With PBEsol, we obtain for Si: the Si(001) surface with 1 B, 1 C, 1 Si and 1 H added, structure d01f06 an energy change from the start of -0.13 eV.
With r²SCAN, we obtain for Rb₂HfF₆ (space group P3̄m1) a net magnetic moment μ of 0.0 μB per atom.